First-principles data

1. trigonal WTiSSe3 (#156): rev-vdW-DF2 average volume per atom 20.5 Å³ per atom
2. rhombohedral Ca2SrP2O8 (#166), +3.6% uniaxial strain along [0001]: PBEsol+D3(BJ) CBM effective mass 1.19 m_e
3. Mg3ZnO4 (Imm2), +2% uniaxial strain along [100], other dimensions held: DFT-PBE softest optical mode frequency at q = 0 (negative if unstable) 166.2 cm-1, orientationally averaged electronic relative permittivity ε_r,∞ 3.374, directionally averaged long-wavelength refractive index 1.837
4. AlB3N2P2, nanosheet: DFT-HSE06 theoretical minimum direct energy gap 3.285 eV
5. cubic SrTiO3 (Pm-3m), -1% biaxial strain in the (111) plane: DFT-PBE strain energy 2.949 meV atom⁻¹, mean biaxial stress (tension positive) -3.641 GPa
6. Fe2CoNi (P4/mmm), -2.25% biaxial strain in the (001) plane: DFT-PBE lattice parameter along the a axis 2.842 Å, c 5.674 Å, ρ 8.307 g/cm3, average nearest-neighbor distance ⟨d_NN⟩ 2.455 Å, shortest Co nearest-neighbour distance 2.450 Å, longest Co–neighbour distance in the first coordination sphere 2.842 Å
7. β-Si3N4, -2.4% biaxial strain in the (0001) plane, other dimensions held: RPBE theoretical band gap 4.17 eV [experiment: unstrained Si3N4 (amorphous): band gap = 5.0 eV (298 K)]
8. tetragonal Na2TiWO6 (#123): DFT-r2SCAN average volume per atom 11.6 Å³ per atom
9. tetragonal CsSnClIBr (#123), -1.2% uniaxial strain along [100]: DFT-r2SCAN (remark: doubtful) strain energy 0.978 meV atom⁻¹
10. BiSb3Te6, sheet, +3% biaxial strain in its plane: DFT (LDA) IP 5.50 eV
11. monoclinic VNbAs2Cl2 (#10), +1% biaxial strain in the (010) plane: DFT-r2SCAN (remark: doubtful: the average over energy may be far from the value at the Fermi level itself, and can even change the other way) DOS within ~0.4 eV of E_F 0.335 states/eV per atom
12. ZrVC2 (P4/mmm): DFT-r2SCAN DOS within ~0.2 eV of E_F 0.472 states/eV per atom, avg. Fermi velocity v_F 4.131 10⁵ m/s
13. orthorhombic AuSn4 (#68), +2.4% uniaxial strain along [001], other dimensions held: DFT (LDA) average nearest-neighbor distance ⟨d_NN⟩ 2.861 Å, shortest Au nearest-neighbour distance 2.861 Å, longest Au–neighbour distance in the first coordination sphere 2.878 Å
14. trigonal WMo2N3 (#164), -1% uniaxial strain along [0001]: DFT-PBEsol average volume per atom 9.8 Å³ per atom
15. tetragonal NaMnRuO4 (#95): PBE+U largest single-site spin moment (m_max) 4.420 Bohr magnetons
16. Bi2Se3, nanosheet: PET-MAD-S 1.6 (machine-learned potential) average in-plane Young's modulus of the sheet 52.40 N/m
17. monoclinic TiSiO4 (#5), +2% biaxial strain in the (010) plane, other dimensions held: DFT-PBEsol strain energy 1.879 meV atom⁻¹, mean biaxial stress (tension positive) 1.203 GPa
18. InS, nanosheet, +2.4% uniaxial strain along a shortest lattice vector, other dimensions held: DFT-PBEsol average nearest-neighbor distance ⟨d_NN⟩ 2.522 Å, z_max − z_min of the atomic positions 5.107 Å, shortest S nearest-neighbour distance 2.522 Å, longest S–neighbour distance in the first coordination sphere 2.533 Å
19. rhombohedral TiBiAl2O6 (#155): DFT-PBEsol DOS within ~0.2 eV of E_F 0.322 states/eV per atom, degree of spin polarisation around E_F 99.70 %, largest single-site spin moment (m_max) 0.912 Bohr magnetons
20. monoclinic Pt2NiIn (#12): PET-OMat-S (machine-learned potential) heat of formation -0.21 eV atom⁻¹
21. ZrTe2, nanosheet: DFT-PBE workfunction 4.88 eV
22. hexagonal MoSiC2 (#186), -1% biaxial strain in the (0001) plane: MACE-MPA-0 (machine-learned potential) strain energy 2.122 meV atom⁻¹, mean biaxial stress (tension positive) -2.970 GPa
23. cubic Ag3Al (#225): DFT (LDA) average volume per atom 15.8 Å³ per atom
24. monoclinic Hg6Si2O7 (#12), -1% biaxial strain in the (010) plane: MACE-MPA-0 (machine-learned potential) strain energy 1.731 meV atom⁻¹, mean biaxial stress (tension positive) -1.513 GPa
25. rhombohedral MgRuAs2 (#160): PET-OMat-S (machine-learned potential) elastic stiffness coefficient c11 55.70 GPa, elastic stiffness coefficient c12 95.24 GPa, elastic stiffness coefficient c13 59.01 GPa, elastic stiffness coefficient c33 72.97 GPa, elastic stiffness coefficient c44 -87.96 GPa
26. tetragonal HfZn2Ga (#123): DFT (LDA) average volume per atom 15.2 Å³ per atom
27. LiInBr4 (Cmmm): PBE+D3(BJ) orientationally averaged electronic relative permittivity ε_r,∞ 4.386, directionally averaged long-wavelength refractive index 2.094
28. monoclinic SnGeSiN4 (#6): DFT-PBEsol (remark: doubtful) heat of formation -0.30 eV atom⁻¹
29. Co4N (Pm-3m), +2.4% uniaxial strain along [111], other dimensions held: DFT (LDA) total magnetic moment per atom 1.21 μ_B/atom
30. orthorhombic ZrTiSi2 (#47), at 4 GPa: DFT-PBEsol longest Zr–neighbour distance in the first coordination sphere 2.875 Å, dilatation ΔV/V -2.835 %
31. Y2Sc2AlInN6 (P2/m): MACE-MPA-0 (machine-learned potential) average volume per atom 12.4 Å³ per atom
32. tetragonal PbSrZr2O6 (#99): DFT-HSE06 theoretical minimum direct energy gap 4.711 eV